Relaxed structures from a DFT study of a Ga vacancy near the interface of pseudomorphic Al0.5Ga0.5N on GaN(0001)

They can include metastable forms and reference structures, such as a clean host or a free molecule. Learned potentials proposed many of the starting structures, and made any amorphous part.

A periodic cell (Al40Ga119N160, charge +3), relaxed in r2SCAN:
319
Lattice="12.7344 0 0 0 11.0283 0 0 0 25.6158" pbc="T T T"
N 3.179 1.833 0.688
N 6.368 1.836 0.713
N 9.547 1.835 0.685
N 12.733 1.836 0.733
N 1.589 4.592 0.692
N 4.776 4.592 0.735
N 7.957 4.592 0.687
N 11.144 4.594 0.734
N 3.184 7.349 0.735
N 6.366 7.347 0.69
N 12.732 7.35 0.689
N 9.55 7.35 0.735
N 1.591 10.107 0.732
N 4.772 10.103 0.687
N 7.959 10.107 0.732
N 11.139 10.106 0.687
Ga 4.772 0.914 1.337
Ga 11.135 0.913 1.346
Ga 3.177 3.668 1.346
Ga 9.546 3.67 1.345
Ga 1.585 6.428 1.348
Ga 7.954 6.426 1.35
Ga 6.36 9.184 1.346
Ga 12.728 9.185 1.345
Ga 1.596 0.918 1.357
Ga 7.96 0.922 1.351
Ga 0.005 3.675 1.358
Ga 6.373 3.671 1.352
Ga 4.78 6.433 1.359
Ga 11.149 6.434 1.359
Ga 3.187 9.191 1.358
Ga 9.556 9.191 1.358
N 1.589 0.917 3.308
N 4.771 0.915 3.296
N 7.956 0.918 3.304
N 11.136 0.915 3.3
N 3.179 3.672 3.301
N 6.366 3.673 3.304
N 9.545 3.672 3.3
N 12.732 3.675 3.308
N 1.586 6.43 3.302
N 4.774 6.431 3.309
N 7.954 6.429 3.303
N 11.14 6.432 3.309
N 3.181 9.188 3.308
N 6.362 9.186 3.3
N 9.548 9.189 3.308
N 12.728 9.187 3.3
Ga 3.18 1.835 3.94
Ga 6.36 1.834 3.938
Ga 9.545 1.836 3.942
Ga 12.727 1.835 3.939
Ga 1.587 4.593 3.942
Ga 4.77 4.591 3.938
Ga 7.954 4.592 3.943
Ga 11.136 4.592 3.94
Ga 3.177 7.349 3.939
Ga 6.362 7.35 3.943
Ga 9.544 7.349 3.941
Ga 12.729 7.351 3.944
Ga 1.585 10.106 3.938
Ga 4.77 10.108 3.941
Ga 7.952 10.107 3.938
Ga 11.137 10.107 3.943
N 3.181 1.834 5.893
N 6.364 1.835 5.892
N 9.547 1.835 5.894
N 12.73 1.835 5.892
N 1.589 4.592 5.894
N 4.773 4.592 5.891
N 7.956 4.592 5.895
N 11.139 4.592 5.893
N 3.18 7.348 5.892
N 6.365 7.349 5.894
N 9.547 7.349 5.894
N 12.731 7.35 5.895
N 1.587 10.105 5.891
N 4.773 10.106 5.893
N 7.956 10.106 5.892
N 11.139 10.106 5.894
Ga 1.589 0.915 6.527
Ga 4.774 0.915 6.53
Ga 7.957 0.915 6.531
Ga 11.141 0.915 6.53
Ga -0.001 3.672 6.53
Ga 3.183 3.673 6.527
Ga 6.366 3.672 6.53
Ga 9.551 3.673 6.53
Ga 1.591 6.43 6.531
Ga 4.774 6.429 6.53
Ga 7.959 6.43 6.532
Ga 11.141 6.43 6.532
Ga 3.181 9.186 6.528
Ga 6.367 9.186 6.529
Ga 9.549 9.187 6.531
Ga 12.733 9.187 6.531
N 1.584 0.914 8.48
N 4.77 0.914 8.482
N 7.954 0.915 8.486
N 11.137 0.915 8.482
N 3.18 3.675 8.478
N 6.363 3.673 8.486
N 9.548 3.674 8.483
N 12.73 3.673 8.484
N 1.587 6.43 8.482
N 4.771 6.43 8.485
N 7.955 6.431 8.484
N 11.138 6.431 8.486
N 3.176 9.184 8.481
N 6.364 9.185 8.481
N 9.546 9.187 8.486
N 12.728 9.188 8.483
Ga 3.174 1.837 9.107
Ga 6.359 1.833 9.117
Ga 9.547 1.836 9.114
Ga 12.726 1.834 9.117
Ga 1.588 4.593 9.115
Ga 4.768 4.592 9.116
Ga 7.956 4.594 9.114
Ga 11.138 4.593 9.118
Ga 3.177 7.347 9.119
Ga 6.362 7.349 9.119
Ga 9.544 7.35 9.121
Ga 12.73 7.351 9.117
Ga 1.584 10.105 9.117
Ga 4.769 10.101 9.109
Ga 7.952 10.103 9.118
Ga 11.137 10.107 9.119
N 3.171 1.839 11.058
N 6.357 1.831 11.079
N 9.55 1.838 11.07
N 12.724 1.833 11.073
N 1.592 4.593 11.069
N 4.768 4.591 11.075
N 7.96 4.595 11.07
N 11.14 4.595 11.076
N 3.178 7.343 11.077
N 6.365 7.348 11.077
N 0 7.353 11.07
N 9.544 7.351 11.081
N 1.583 10.104 11.073
N 4.771 10.095 11.061
N 7.951 10.101 11.078
N 11.137 10.107 11.075
Ga 1.584 0.915 11.695
Ga 4.75 0.903 11.678
Ga 7.961 0.913 11.686
Ga 11.137 0.915 11.71
Ga 0.001 3.673 11.695
Ga 3.178 3.67 11.704
Ga 6.366 3.679 11.685
Ga 9.551 3.675 11.701
Ga 1.586 6.428 11.709
Ga 4.771 6.429 11.703
Ga 7.955 6.43 11.71
Ga 11.143 6.436 11.697
Ga 3.176 9.183 11.697
Ga 6.36 9.184 11.709
Ga 9.547 9.189 11.705
Ga 12.728 9.188 11.711
N 1.608 0.932 13.649
N 4.705 0.875 13.634
N 6.401 3.693 13.65
N 7.989 0.934 13.652
N 11.103 0.901 13.683
N 0.037 3.691 13.65
N 3.156 3.654 13.68
N 9.529 3.662 13.675
N 1.557 6.412 13.678
N 4.805 6.441 13.669
N 7.928 6.41 13.687
N 11.173 6.46 13.654
N 3.203 9.195 13.652
N 6.334 9.167 13.688
N 9.571 9.21 13.672
N 12.695 9.175 13.68
Al 3.168 1.827 14.242
Ga 6.319 1.808 14.157
Al 9.552 1.847 14.236
Al 1.594 4.595 14.249
Al 7.971 4.59 14.235
Ga 11.16 4.605 14.248
Al 4.759 10.097 14.244
Ga 12.73 1.837 14.264
Ga 4.776 4.585 14.255
Ga 3.177 7.346 14.267
Al 6.366 7.345 14.256
Al 0.003 7.358 14.252
Ga 9.552 7.351 14.267
Ga 1.586 10.107 14.265
Ga 7.951 10.11 14.261
Al 11.139 10.111 14.258
N 3.127 1.814 16.139
N 6.306 1.801 16.081
N 1.574 4.577 16.15
N 4.731 10.064 16.14
N 9.503 1.845 16.159
N 0.012 1.855 16.23
N 7.945 4.555 16.159
N 11.208 4.639 16.208
N 3.22 7.35 16.235
N 6.337 7.32 16.164
N 12.712 7.347 16.151
N 9.572 7.375 16.241
N 1.618 10.124 16.23
N 11.096 10.095 16.164
N 4.839 4.572 16.271
N 7.968 10.166 16.282
Al 7.88 0.993 16.623
Al 6.395 3.569 16.619
Al 1.583 0.918 16.791
Ga 4.731 0.89 16.807
Ga 11.121 0.918 16.787
Ga 3.172 3.649 16.77
Al 0.021 3.68 16.778
Ga 9.614 3.711 16.779
Ga 1.584 6.427 16.791
Al 4.782 6.412 16.773
Ga 7.951 6.417 16.784
Al 11.164 6.457 16.778
Al 3.179 9.181 16.788
Ga 6.335 9.179 16.775
Al 9.543 9.205 16.779
Ga 12.726 9.195 16.796
N 7.843 1.961 18.405
N 7.209 3.059 18.403
N 4.588 0.8 18.701
N 1.589 0.945 18.689
N 3.131 3.638 18.747
N 0.067 3.692 18.675
N 4.802 6.417 18.684
N 11.213 6.499 18.678
N 3.203 9.186 18.688
N 9.569 9.209 18.689
N 11.048 0.917 18.753
N 9.721 3.777 18.755
N 1.556 6.41 18.762
N 7.92 6.36 18.758
N 6.306 9.112 18.753
N 12.688 9.2 18.761
Al 3.175 1.803 19.338
Ga 12.732 1.847 19.334
Al 1.56 4.592 19.335
Al 6.348 7.273 19.345
Ga 9.592 7.31 19.335
Al 0.011 7.389 19.336
Ga 3.148 7.383 19.345
Ga 1.593 10.127 19.329
Al 4.749 10.107 19.34
Al 11.13 10.129 19.342
Al 9.646 2.015 19.365
Al 8.16 4.583 19.366
Ga 11.276 4.673 19.355
Ga 4.463 4.735 19.457
Ga 7.933 9.739 19.453
N 3.134 1.811 21.227
N 9.507 1.828 21.209
N 1.565 4.571 21.224
N 7.93 4.564 21.21
N 6.334 7.323 21.226
N 12.704 7.338 21.225
N 4.731 10.072 21.228
N 11.101 10.092 21.225
N 0.018 1.858 21.291
N 4.805 4.612 21.297
N 11.195 4.628 21.311
N 3.218 7.36 21.297
N 9.582 7.367 21.287
N 1.62 10.126 21.29
N 7.987 10.116 21.29
N 6.383 1.845 21.445
Ga 4.77 0.913 21.841
Al 1.587 0.915 21.871
Al 7.949 0.934 21.855
Ga 11.132 0.913 21.875
Ga 3.149 3.632 21.903
Al 0.011 3.676 21.885
Al 6.379 3.655 21.86
Ga 9.562 3.68 21.894
Ga 1.579 6.425 21.88
Ga 7.952 6.424 21.881
Al 11.162 6.444 21.886
Al 4.781 6.454 21.901
Al 3.177 9.192 21.875
Ga 6.316 9.177 21.9
Al 9.582 9.184 21.893
Ga 12.729 9.189 21.873
N 1.62 0.937 23.762
N 4.727 0.888 23.828
N 8.006 0.926 23.756
N 11.105 0.899 23.823
N 0.039 3.694 23.77
N 3.149 3.653 23.836
N 6.402 3.71 23.76
N 9.519 3.656 23.829
N 1.555 6.41 23.829
N 7.926 6.41 23.824
N 4.81 6.452 23.773
N 11.178 6.457 23.77
N 3.213 9.204 23.764
N 6.331 9.164 23.834
N 9.585 9.206 23.767
N 12.696 9.171 23.826
Ga 0.004 1.838 24.402
Al 3.176 1.824 24.408
Ga 6.366 1.834 24.366
Al 9.549 1.832 24.408
Al 1.587 4.593 24.416
Ga 4.781 4.594 24.407
Al 7.956 4.592 24.411
Ga 11.154 4.6 24.405
Al 6.366 7.344 24.417
Ga 3.182 7.354 24.406
Ga 9.557 7.351 24.408
Al 12.732 7.353 24.41
Ga 1.593 10.111 24.399
Al 4.762 10.105 24.408
Ga 7.963 10.109 24.404
Al 11.14 10.108 24.409

A periodic cell (Al40Ga119N160, charge +3), relaxed in r2SCAN:
319
Lattice="12.7344 0 0 0 11.0283 0 0 0 25.6158" pbc="T T T"
N 0.015 1.845 0.731
N 3.203 1.838 0.658
N 6.378 1.845 0.705
N 9.555 1.841 0.671
N 1.604 4.599 0.684
N 4.793 4.599 0.713
N 7.962 4.598 0.67
N 11.156 4.603 0.733
N 0.01 7.357 0.686
N 3.198 7.36 0.728
N 6.374 7.361 0.682
N 9.561 7.361 0.731
N 1.604 10.116 0.729
N 4.784 10.126 0.657
N 7.969 10.123 0.714
N 11.15 10.114 0.685
Ga 4.783 0.923 1.348
Ga 11.145 0.922 1.349
Ga 3.193 3.675 1.342
Ga 9.553 3.678 1.344
Ga 7.962 6.435 1.348
Ga 6.37 9.199 1.341
Ga 1.613 0.929 1.358
Ga 7.973 0.93 1.359
Ga 0.017 3.686 1.367
Ga 6.384 3.683 1.359
Ga 1.597 6.437 1.354
Ga 4.792 6.44 1.361
Ga 11.158 6.444 1.366
Ga 0.003 9.193 1.355
Ga 3.203 9.203 1.357
Ga 9.563 9.202 1.361
N 1.603 0.925 3.305
N 4.781 0.922 3.296
N 7.964 0.925 3.304
N 11.145 0.923 3.299
N 0.008 3.681 3.311
N 3.19 3.676 3.294
N 6.374 3.678 3.304
N 9.553 3.679 3.296
N 1.597 6.436 3.303
N 4.783 6.435 3.306
N 7.961 6.435 3.298
N 11.149 6.439 3.311
N 0.004 9.194 3.304
N 3.194 9.196 3.304
N 6.369 9.195 3.293
N 9.555 9.197 3.307
Ga 0.005 1.84 3.94
Ga 3.191 1.842 3.945
Ga 6.372 1.841 3.943
Ga 9.556 1.843 3.943
Ga 1.6 4.598 3.944
Ga 4.78 4.596 3.941
Ga 7.965 4.598 3.943
Ga 11.146 4.598 3.94
Ga 0.006 7.356 3.946
Ga 3.189 7.356 3.94
Ga 6.373 7.357 3.941
Ga 9.553 7.356 3.94
Ga 1.598 10.113 3.941
Ga 4.782 10.114 3.945
Ga 7.961 10.113 3.941
Ga 11.147 10.114 3.943
N 0.001 1.838 5.897
N 3.186 1.839 5.901
N 6.366 1.838 5.899
N 9.55 1.839 5.898
N 1.595 4.595 5.899
N 4.776 4.595 5.898
N 7.959 4.596 5.898
N 11.142 4.596 5.896
N 0.001 7.353 5.901
N 3.185 7.354 5.897
N 6.368 7.355 5.897
N 9.55 7.353 5.896
N 1.593 10.11 5.898
N 4.777 10.111 5.901
N 7.957 10.111 5.898
N 11.143 10.11 5.898
Ga 1.592 0.92 6.53
Ga 4.776 0.919 6.533
Ga 7.958 0.92 6.531
Ga 11.142 0.919 6.527
Ga -0.001 3.677 6.527
Ga 3.184 3.676 6.531
Ga 6.368 3.676 6.531
Ga 9.551 3.677 6.528
Ga 1.593 6.434 6.528
Ga 4.776 6.434 6.527
Ga 7.959 6.435 6.528
Ga 11.141 6.433 6.529
Ga -0.001 9.191 6.528
Ga 3.184 9.191 6.53
Ga 6.367 9.191 6.531
Ga 9.55 9.19 6.528
N 1.587 0.918 8.497
N 4.77 0.916 8.5
N 7.953 0.918 8.497
N 11.137 0.917 8.488
N 3.179 3.672 8.494
N 6.364 3.672 8.497
N 9.547 3.675 8.488
N 12.728 3.675 8.492
N 1.587 6.431 8.489
N 4.772 6.431 8.491
N 7.955 6.431 8.49
N 11.136 6.431 8.492
N 3.18 9.188 8.497
N 6.361 9.187 8.496
N 9.546 9.188 8.491
N 12.728 9.189 8.489
Ga 3.179 1.837 9.118
Ga 6.361 1.835 9.12
Ga 9.549 1.839 9.111
Ga 12.724 1.836 9.114
Ga 1.585 4.594 9.111
Ga 4.77 4.594 9.112
Ga 7.959 4.595 9.112
Ga 11.135 4.593 9.117
Ga 3.178 7.346 9.113
Ga 6.365 7.347 9.115
Ga 9.545 7.35 9.117
Ga 12.729 7.351 9.111
Ga 1.583 10.105 9.112
Ga 4.772 10.106 9.118
Ga 7.955 10.105 9.113
Ga 11.137 10.108 9.114
N 3.176 1.834 11.099
N 6.353 1.831 11.104
N 9.544 1.838 11.079
N 12.717 1.833 11.084
N 1.583 4.592 11.079
N 4.765 4.59 11.084
N 7.957 4.592 11.079
N 11.128 4.59 11.087
N 3.174 7.341 11.085
N 6.363 7.344 11.086
N 9.538 7.348 11.088
N 12.726 7.349 11.078
N 1.577 10.101 11.083
N 4.769 10.104 11.101
N 7.949 10.102 11.085
N 11.131 10.108 11.082
Ga 1.57 0.911 11.687
Ga 4.761 0.911 11.703
Ga 7.962 0.911 11.686
Ga 11.126 0.914 11.711
Ga 3.172 3.682 11.7
Ga 6.363 3.683 11.685
Ga 9.54 3.67 11.716
Ga 12.723 3.673 11.695
Ga 1.576 6.428 11.703
Ga 4.769 6.427 11.7
Ga 7.953 6.423 11.714
Ga 11.133 6.43 11.697
Ga 3.166 9.177 11.687
Ga 6.368 9.177 11.703
Ga 9.542 9.186 11.703
Ga 12.716 9.184 11.704
N 1.591 0.927 13.659
N 7.988 0.927 13.659
N 11.087 0.898 13.697
N 9.505 3.649 13.705
N 0.017 3.689 13.663
N 3.143 3.666 13.691
N 6.393 3.698 13.659
N 1.545 6.412 13.685
N 4.799 6.434 13.675
N 7.922 6.399 13.7
N 11.158 6.449 13.664
N 3.191 9.186 13.66
N 6.338 9.155 13.695
N 9.561 9.207 13.676
N 12.684 9.169 13.685
N 4.726 0.889 13.759
Al 3.123 1.854 14.2
Ga 6.399 1.856 14.195
Al 1.57 4.597 14.245
Al 12.717 7.35 14.248
Al 4.761 10.048 14.202
Al 9.535 1.833 14.274
Ga 12.704 1.837 14.26
Ga 4.777 4.583 14.274
Al 7.951 4.587 14.274
Ga 11.131 4.596 14.263
Ga 3.17 7.328 14.261
Al 6.365 7.331 14.255
Ga 9.541 7.35 14.27
Ga 1.569 10.096 14.254
Ga 7.952 10.113 14.278
Al 11.126 10.105 14.257
N 0.001 1.85 16.237
N 3.107 1.822 16.151
N 6.366 1.838 16.212
N 9.466 1.811 16.198
N 7.896 4.541 16.198
N 1.548 4.571 16.154
N 11.161 4.616 16.235
N 3.214 7.344 16.24
N 6.328 7.316 16.164
N 12.688 7.334 16.154
N 9.558 7.375 16.246
N 1.608 10.114 16.232
N 4.727 10.05 16.154
N 11.087 10.088 16.163
Ga 4.744 0.901 16.299
N 4.823 4.569 16.278
N 7.958 10.16 16.281
Al 1.552 0.9 16.768
Ga 11.101 0.908 16.788
Al 7.899 0.953 16.837
Al 6.373 3.608 16.834
Ga 3.158 3.685 16.768
Ga 9.548 3.674 16.803
Al 12.721 3.677 16.782
Ga 1.563 6.428 16.773
Al 4.782 6.406 16.791
Ga 7.949 6.408 16.792
Al 11.133 6.442 16.789
Al 3.155 9.163 16.769
Ga 6.364 9.158 16.773
Al 9.532 9.202 16.799
Ga 12.701 9.181 16.788
N 1.587 0.92 18.671
N 0.038 3.696 18.686
N 3.136 3.682 18.738
N 1.538 6.428 18.742
N 4.837 6.376 18.698
N 11.168 6.482 18.687
N 6.348 9.12 18.741
N 3.195 9.178 18.672
N 9.527 9.26 18.7
N 11.043 0.905 18.755
N 7.797 1.16 18.832
N 6.505 3.42 18.829
N 9.567 3.679 18.764
N 7.932 6.357 18.756
N 12.68 9.189 18.755
Ga 12.65 1.853 19.332
Al 1.549 4.641 19.327
Ga 11.169 4.636 19.34
Ga 3.175 7.268 19.332
Al 6.4 7.266 19.335
Ga 9.547 7.37 19.335
Al 12.713 7.374 19.331
Ga 1.569 10.095 19.345
Al 11.11 10.117 19.337
N 6.514 1.919 19.389
Al 9.544 1.907 19.37
Al 2.813 2.032 19.428
Ga 4.803 4.512 19.361
Al 8.032 4.559 19.369
Al 4.767 9.69 19.431
Ga 7.91 10.151 19.363
N 6.508 1.919 20.964
N 3.164 1.822 21.192
N 9.565 1.846 21.232
N 1.578 4.581 21.209
N 7.973 4.604 21.231
N 6.345 7.341 21.213
N 12.712 7.343 21.216
N 4.752 10.097 21.194
N 11.116 10.102 21.22
N 0.056 1.863 21.278
N 4.827 4.612 21.284
N 11.203 4.632 21.291
N 3.233 7.377 21.276
N 9.594 7.389 21.285
N 1.63 10.129 21.285
N 7.995 10.143 21.287
Ga 4.817 0.942 21.757
Al 8.027 0.939 21.813
Al 6.421 3.724 21.812
Al 1.591 0.904 21.89
Ga 11.16 0.917 21.888
Al 0.021 3.691 21.878
Ga 3.191 3.71 21.896
Ga 9.586 3.695 21.897
Ga 1.584 6.44 21.881
Al 4.797 6.446 21.874
Ga 7.98 6.449 21.887
Al 11.162 6.451 21.877
Al 3.169 9.192 21.889
Ga 6.399 9.178 21.897
Al 9.575 9.203 21.874
Ga 12.722 9.187 21.881
N 4.78 0.921 23.714
N 7.995 0.964 23.697
N 6.424 3.685 23.697
N 1.647 0.946 23.755
N 11.125 0.908 23.824
N 0.054 3.705 23.757
N 3.165 3.663 23.815
N 9.539 3.67 23.827
N 1.572 6.422 23.819
N 7.935 6.423 23.822
N 4.827 6.457 23.751
N 11.19 6.467 23.759
N 3.235 9.22 23.753
N 6.345 9.178 23.816
N 9.595 9.225 23.754
N 12.713 9.18 23.822
Al 3.205 1.841 24.386
Al 9.559 1.848 24.399
Ga 0.02 1.853 24.413
Ga 6.391 1.851 24.387
Al 1.599 4.602 24.417
Ga 4.807 4.6 24.392
Al 7.971 4.598 24.398
Ga 11.168 4.613 24.413
Al 0.007 7.359 24.416
Ga 3.205 7.358 24.41
Al 6.376 7.354 24.416
Ga 9.569 7.367 24.411
Ga 1.606 10.117 24.413
Al 4.788 10.125 24.386
Ga 7.979 10.133 24.393
Al 11.151 10.115 24.416

A periodic cell (Al40Ga119N160, charge +4, net moment 1 μB), relaxed in r2SCAN:
319
Lattice="12.7344 0 0 0 11.0283 0 0 0 25.6158" pbc="T T T"
N 0.002 1.837 0.733
N 3.183 1.835 0.689
N 6.371 1.838 0.725
N 9.549 1.836 0.688
N 1.593 4.593 0.692
N 4.779 4.594 0.737
N 7.959 4.593 0.689
N 11.146 4.596 0.734
N 6.368 7.349 0.692
N 0 7.351 0.688
N 3.187 7.352 0.735
N 9.553 7.352 0.736
N 1.595 10.109 0.732
N 4.775 10.107 0.69
N 7.961 10.109 0.735
N 11.141 10.108 0.687
Ga 12.73 9.186 1.35
Ga 1.597 0.92 1.363
Ga 4.772 0.915 1.351
Ga 7.966 0.922 1.363
Ga 11.139 0.914 1.352
Ga 0.007 3.677 1.363
Ga 3.178 3.671 1.354
Ga 6.376 3.676 1.364
Ga 9.549 3.672 1.353
Ga 1.587 6.43 1.353
Ga 4.782 6.436 1.366
Ga 7.956 6.428 1.356
Ga 11.152 6.436 1.363
Ga 3.188 9.192 1.364
Ga 6.362 9.185 1.354
Ga 9.56 9.192 1.365
N 1.591 0.918 3.31
N 4.772 0.916 3.302
N 7.958 0.918 3.31
N 11.137 0.916 3.303
N -0.001 3.675 3.31
N 3.18 3.673 3.304
N 6.368 3.674 3.31
N 9.547 3.673 3.304
N 1.588 6.431 3.304
N 4.775 6.432 3.312
N 7.955 6.429 3.306
N 11.142 6.433 3.311
N 3.183 9.19 3.311
N 6.363 9.187 3.304
N 9.55 9.19 3.311
N 12.73 9.188 3.302
Ga 3.18 1.836 3.946
Ga 6.362 1.835 3.945
Ga 9.547 1.837 3.947
Ga 12.729 1.836 3.942
Ga 1.588 4.594 3.946
Ga 4.771 4.592 3.944
Ga 7.956 4.593 3.948
Ga 11.138 4.593 3.943
Ga 3.178 7.35 3.943
Ga 9.546 7.35 3.944
Ga 6.364 7.351 3.948
Ga 12.731 7.352 3.946
Ga 1.586 10.107 3.942
Ga 4.772 10.108 3.947
Ga 7.954 10.107 3.944
Ga 11.139 10.108 3.946
N 3.182 1.835 5.897
N 6.364 1.835 5.897
N 9.548 1.835 5.898
N 12.73 1.835 5.894
N 1.59 4.592 5.896
N 4.774 4.592 5.895
N 7.957 4.592 5.899
N 11.14 4.592 5.895
N 3.181 7.348 5.895
N 6.366 7.349 5.898
N 9.548 7.349 5.896
N 12.732 7.349 5.897
N 1.588 10.105 5.894
N 4.774 10.106 5.898
N 7.956 10.106 5.896
N 11.14 10.106 5.896
Ga 1.59 0.915 6.53
Ga 4.775 0.915 6.534
Ga 7.959 0.915 6.534
Ga 11.142 0.915 6.532
Ga 0 3.672 6.532
Ga 3.184 3.673 6.53
Ga 6.367 3.672 6.534
Ga 9.552 3.673 6.533
Ga 1.592 6.43 6.532
Ga 4.775 6.43 6.533
Ga 7.96 6.43 6.535
Ga 11.142 6.43 6.534
Ga -0.001 9.187 6.533
Ga 3.182 9.185 6.531
Ga 6.368 9.186 6.533
Ga 9.551 9.186 6.534
N 1.584 0.914 8.482
N 4.769 0.914 8.487
N 7.953 0.914 8.49
N 11.136 0.914 8.484
N 3.179 3.674 8.481
N 6.363 3.672 8.49
N 9.547 3.673 8.486
N 12.729 3.672 8.485
N 1.587 6.43 8.483
N 4.771 6.429 8.487
N 7.955 6.43 8.487
N 11.137 6.431 8.488
N 3.176 9.184 8.484
N 6.364 9.184 8.485
N 9.546 9.186 8.488
N 12.727 9.187 8.484
Ga 3.173 1.836 9.107
Ga 6.359 1.833 9.118
Ga 9.546 1.836 9.114
Ga 12.725 1.834 9.116
Ga 1.586 4.593 9.114
Ga 4.767 4.592 9.116
Ga 7.956 4.593 9.115
Ga 11.137 4.593 9.118
Ga 3.176 7.346 9.118
Ga 6.362 7.347 9.119
Ga 9.544 7.349 9.121
Ga 12.729 7.35 9.116
Ga 1.583 10.104 9.115
Ga 4.769 10.1 9.11
Ga 7.952 10.103 9.118
Ga 11.136 10.106 9.118
N 3.169 1.837 11.062
N 6.356 1.83 11.084
N 9.547 1.837 11.072
N 12.721 1.832 11.074
N 1.589 4.592 11.07
N 4.767 4.59 11.077
N 7.959 4.594 11.073
N 11.138 4.593 11.077
N 3.176 7.341 11.077
N 6.364 7.346 11.079
N 9.542 7.349 11.082
N 12.732 7.351 11.071
N 1.581 10.102 11.073
N 4.769 10.093 11.065
N 7.95 10.1 11.08
N 11.135 10.106 11.076
Ga 1.579 0.913 11.688
Ga 4.748 0.902 11.674
Ga 7.96 0.912 11.682
Ga 11.135 0.913 11.706
Ga -0.001 3.672 11.691
Ga 3.175 3.671 11.698
Ga 6.365 3.679 11.681
Ga 9.55 3.674 11.699
Ga 1.583 6.427 11.704
Ga 4.77 6.428 11.698
Ga 7.954 6.428 11.707
Ga 11.141 6.434 11.694
Ga 3.172 9.18 11.69
Ga 6.359 9.182 11.703
Ga 9.546 9.187 11.701
Ga 12.725 9.186 11.706
N 1.602 0.93 13.647
N 4.702 0.873 13.64
N 0.033 3.689 13.65
N 3.198 9.192 13.65
N 7.987 0.932 13.656
N 11.099 0.9 13.684
N 3.153 3.654 13.68
N 6.398 3.692 13.654
N 9.526 3.66 13.677
N 1.554 6.41 13.677
N 4.803 6.44 13.669
N 7.926 6.407 13.689
N 11.171 6.458 13.654
N 6.333 9.164 13.688
N 9.569 9.207 13.673
N 12.691 9.173 13.678
Ga 6.32 1.809 14.143
Al 3.158 1.828 14.224
Al 9.55 1.846 14.231
Al 1.589 4.594 14.241
Ga 4.772 4.585 14.245
Al 7.97 4.589 14.231
Ga 11.157 4.604 14.242
Al 6.365 7.341 14.249
Al -0.001 7.356 14.244
Al 4.756 10.088 14.226
Ga 12.724 1.837 14.255
Ga 3.173 7.343 14.256
Ga 9.55 7.348 14.26
Ga 1.581 10.105 14.253
Ga 7.95 10.106 14.251
Al 11.136 10.109 14.252
N 3.119 1.814 16.131
N 6.305 1.8 16.084
N 1.571 4.575 16.147
N 12.71 7.345 16.148
N 4.727 10.058 16.133
N 9.499 1.843 16.162
N 0.007 1.855 16.227
N 7.941 4.552 16.163
N 11.205 4.637 16.207
N 3.217 7.348 16.23
N 6.336 7.319 16.162
N 9.57 7.372 16.238
N 1.614 10.122 16.224
N 11.094 10.094 16.161
N 4.835 4.572 16.271
N 7.966 10.163 16.282
Al 7.882 0.986 16.614
Al 6.391 3.574 16.611
Ga 4.723 0.887 16.712
Al 1.571 0.914 16.772
Ga 11.119 0.915 16.779
Al 0.017 3.68 16.77
Ga 3.169 3.654 16.755
Ga 9.613 3.71 16.773
Ga 1.58 6.427 16.779
Al 4.779 6.414 16.763
Ga 7.952 6.416 16.777
Al 11.162 6.455 16.771
Al 3.17 9.175 16.768
Ga 6.339 9.175 16.761
Al 9.544 9.201 16.77
Ga 12.721 9.192 16.786
N 7.83 1.948 18.418
N 7.193 3.05 18.417
N 4.514 0.758 18.652
N 1.593 0.939 18.677
N 11.052 0.915 18.75
N 3.134 3.643 18.742
N 0.07 3.691 18.671
N 4.8 6.428 18.678
N 11.214 6.496 18.673
N 6.312 9.115 18.749
N 3.201 9.198 18.675
N 9.575 9.204 18.683
N 9.717 3.772 18.752
N 1.557 6.415 18.756
N 7.922 6.359 18.754
N 12.689 9.199 18.755
Al 3.113 1.838 19.345
Ga 12.725 1.85 19.327
Al 1.554 4.602 19.33
Ga 11.274 4.672 19.349
Al 6.354 7.269 19.34
Ga 9.597 7.306 19.33
Al 0.009 7.388 19.331
Ga 3.144 7.384 19.337
Al 4.75 10.04 19.349
Ga 1.582 10.123 19.328
Al 11.133 10.127 19.337
Al 9.65 2.012 19.359
Al 8.162 4.586 19.361
Ga 4.461 4.751 19.45
Ga 7.947 9.731 19.447
N 3.139 1.817 21.22
N 9.512 1.83 21.205
N 1.569 4.573 21.218
N 7.934 4.567 21.206
N 6.338 7.327 21.221
N 12.707 7.34 21.22
N 4.738 10.076 21.221
N 11.105 10.094 21.221
N 0.025 1.86 21.283
N 4.809 4.615 21.289
N 11.198 4.628 21.305
N 3.22 7.366 21.288
N 9.586 7.368 21.282
N 1.624 10.129 21.286
N 7.99 10.119 21.284
N 6.391 1.849 21.509
Al 1.581 0.914 21.876
Ga 4.726 0.889 21.874
Al 8.007 0.91 21.879
Ga 11.144 0.912 21.877
Ga 3.148 3.646 21.909
Al 0.014 3.679 21.885
Al 6.387 3.717 21.884
Ga 9.571 3.684 21.897
Ga 1.579 6.429 21.881
Ga 7.96 6.434 21.883
Al 11.166 6.444 21.886
Al 4.782 6.465 21.901
Al 3.172 9.19 21.88
Ga 6.327 9.174 21.908
Al 9.593 9.181 21.894
Ga 12.731 9.188 21.876
N 1.627 0.941 23.759
N 4.737 0.894 23.825
N 8.004 0.932 23.758
N 11.107 0.902 23.82
N 0.043 3.696 23.767
N 3.153 3.656 23.835
N 6.405 3.706 23.761
N 9.522 3.658 23.827
N 1.56 6.413 23.826
N 7.929 6.411 23.822
N 4.814 6.452 23.769
N 11.181 6.459 23.767
N 3.22 9.208 23.762
N 6.335 9.167 23.833
N 9.586 9.21 23.765
N 12.7 9.174 23.823
Ga 0.007 1.842 24.409
Al 3.174 1.832 24.42
Ga 6.373 1.838 24.402
Al 9.557 1.838 24.418
Al 1.587 4.597 24.421
Ga 4.779 4.599 24.419
Al 7.965 4.596 24.42
Ga 11.159 4.604 24.41
Al 6.369 7.343 24.424
Al 0 7.355 24.415
Ga 3.184 7.356 24.413
Ga 9.562 7.352 24.414
Ga 1.596 10.113 24.407
Al 4.767 10.101 24.42
Ga 7.968 10.106 24.417
Al 11.144 10.11 24.414
